Computed values

| crystal | space group | system | functional | remark | average electron effective mass [m0] |
|---|---|---|---|---|---|
| VMgAsO6 | Cm | 3 GPa | GLLB-SC | doubtful | 3.31 |
| GaAl2P3 | P3m1 | -2.4% biaxial strain in the (0001) plane | DFT-r2SCAN | - | 0.33 |
| PbCdSe2 | P3m1 | at 2 GPa | DFT-r2SCAN | - | 0.35 |
| ScKO2 | I4_1/amd | - | DFT-PBEsol | - | 0.79 |
| PI3 | P6_3 | - | DFT (LDA) | - | 0.32 |
| GaAlS2Te | Imm2 | - | DFT (LDA) | doubtful | 0.36 |
| PbSiF6 | R-3 | - | DFT (LDA) | - | 0.86 |
| ordered PbS0.6Te0.4 | I-4m2 | - | DFT (LDA) | doubtful | 0.61 |